Simulation summary

compound & system & functional & remark & result \\
\hline
clean Mo(110) surface & surface Mo atom (bonded to 10 Mo, and to C of the adsorbate; 0.1 Å above the adsorbate-free surface's top heavy atom) beside reacted COS (split into CO (on Mo) and S (on Mo)), adsorption density 0.89 nm⁻² & r2SCAN ΔSCF on r2SCAN+rVV10 geometries & its lab check passed, but had no case like this; other products may be lower & core-level Mo 3d5/2 binding energy (from the Fermi level, calibrated to one measured line) 227.76 eV; core-level Mo 3d5/2 binding-energy shift (relative to the substrate's own line) -0.14 eV; initial-state part of the Mo 3d5/2 shift (relative to the substrate's own line) -0.11 eV; final-state (screening) part of the Mo 3d5/2 shift (relative to the substrate's own line) -0.03 eV \\
(2×2)-O/Ru(0001) (0.25 ML, hcp hollow) & Mo atom (bonded to 2 O and 2 Cl, and to O of the surface) of intact adsorbed MoO2Cl2, adsorption density 0.99 nm⁻² & r2SCAN ΔSCF on r2SCAN+rVV10 geometries & its lab check passed, but had no case like this; its calibration, in a metal, may not carry over; at best metastable, as a reacted form is lower; about the mean of a spin-split line; less sure for a transition metal in a compound & core-level Mo 3d5/2 binding energy (from the Fermi level, calibrated to one measured line) 229.53 eV \\
clean anatase TiO2(101) & Mo atom (in Cl3MoO; bonded to O and 3 Cl, and to O of the surface) of reacted MoOCl4 (split into Cl3MoO (on O and Ti) and Cl (on Ti)), adsorption density 0.86 nm⁻² & PBEsol ΔSCF on r2SCAN+rVV10 geometries & its lab check passed, but had no case like this; its calibration, in a metal, may not carry over; other products may be lower; less sure, as electrons probably drifted into a level that the hole pulls down; functionals disagree widely; less sure for a transition metal in a compound & core-level Mo 3d5/2 binding energy (from the vacuum level of the adsorbate-free surface, calibrated to one measured line) 237.70 eV \\
hydroxylated (0001) surface of wurtzite ZnO with 5.6 bridging OH groups per nm² & Mo atom (bonded to 2 O and 2 Cl, and to O of the surface) of intact adsorbed MoO2Cl2, adsorption density 0.92 nm⁻² & HSE06 ΔSCF on r2SCAN+rVV10 geometries & its lab check passed, but had no case like this; the slab has an unscreened polarization field; partly dissociated, with a bond stretched by over 18%; the slab's own field lowers the top's lines by roughly 0.2 eV against the substrate's; its calibration, in a metal, may not carry over; a bond of the surface opens; less sure, as electrons probably drifted into a level that the hole pulls down; functionals disagree widely; less sure for a transition metal in a compound & core-level Mo 3d5/2 binding energy (from the vacuum level of the adsorbate-free surface, calibrated to one measured line) 236.22 eV \\